Crystal	Case	Method	Remark	Result
In-Ga-Zn oxide (amorphous, 1:3:2 metal atomic ratio)	O atom (bonded to 2 Ga and 2 Zn; 3.82 Å from the defect) at interstitial H (charge -1; as H on metal; nearest metals Zn at 1.7 Å, Zn at 1.7 Å, Zn at 2.4 Å, Zn at 3.1 Å and In at 3.1 Å)	LAK on r2SCAN geometries	such values missed their lab check; a learned potential made the glass; usually not the lowest form at this charge; the sign means little, as η is near 1	¹⁷O quadrupolar coupling constant C_Q -2.15 MHz
indium zinc oxide (amorphous, 1 In per 1 Zn)	O atom (bonded to 3 In and 1 Zn; 3.09 Å from the defect) at an O vacancy holding one H (charge +1; as H on metal; the missing O was bonded to 3 In and 1 Zn; nearest metals Zn at 2.0 Å, In at 2.2 Å, In at 2.2 Å, In at 2.7 Å and Zn at 3.3 Å)	HSE06 on r2SCAN geometries	such values missed their lab check; a learned potential made the glass	¹⁷O quadrupolar coupling constant C_Q 3.76 MHz
gallium zinc oxide (amorphous, 2 Ga per 1 Zn)	O atom (bonded to 3 Ga at 1.86 to 1.91 Å) (the higher in coupling of 2 such), defect-free quenched configuration #2	r2SCAN	such values missed their lab check; a learned potential made the glass	¹⁷O quadrupolar coupling constant C_Q 5.67 MHz; EFG asymmetry parameter η 0.03
In-Ga-Zn oxide (amorphous, 2:1:1 metal atomic ratio)	O atom (bonded to 1 Ga and 2 Zn at 1.82 to 2.00 Å), defect-free quenched configuration #1	LAK on r2SCAN geometries	such values missed their lab check; a learned potential made the glass	¹⁷O quadrupolar coupling constant C_Q -4.43 MHz
amorphous InGaZnO4 generated with a cooling rate of 3 K/ps	O atom (bonded to 1 Ga and 2 Zn; 3.94 Å from the defect) at interstitial H (charge -1; as a hydroxyl; nearest metals Zn at 2.5 Å, Ga at 2.7 Å, Ga at 2.8 Å, Zn at 2.8 Å and In at 2.9 Å)	HSE06 on r2SCAN geometries	such values missed their lab check; a learned potential made the glass; metals trap two of the electrons, and in HSE06 such forms are almost never as stable as charge +1	¹⁷O quadrupolar coupling constant C_Q 5.31 MHz
indium gallium oxide (amorphous, 3 In per 1 Ga)	O atom (bonded to 2 In and 2 Ga; 3.43 Å from the defect) at interstitial H (charge -1; as a hydroxyl; nearest metals In at 2.6 Å, In at 2.7 Å, In at 2.8 Å, In at 2.9 Å and In at 3.1 Å)	r2SCAN	such values missed their lab check; a learned potential made the glass; it may ionize in a larger cell; metals trap two of the electrons, and in HSE06 such forms are almost never as stable as charge +1	¹⁷O quadrupolar coupling constant C_Q 2.96 MHz; EFG asymmetry parameter η 0.77
In-Ga-Zn oxide (amorphous, 2:3:1 metal atomic ratio)	O atom (bonded to 1 In and 3 Ga at 2.01 to 2.18 Å), defect-free quenched configuration #1	HSE06 on r2SCAN geometries	such values missed their lab check; a learned potential made the glass	¹⁷O quadrupolar coupling constant C_Q -2.80 MHz
In-Ga-Zn oxide (amorphous, 1:1:4 metal atomic ratio)	O atom (bonded to 4 Zn; 3.66 Å from the defect) at interstitial H (charge +1; as a hydroxyl; nearest metals Zn at 2.3 Å, Zn at 2.4 Å, Zn at 2.5 Å, Zn at 2.6 Å and In at 2.7 Å)	HSE06 on r2SCAN geometries	such values missed their lab check; a learned potential made the glass	¹⁷O quadrupolar coupling constant C_Q 2.08 MHz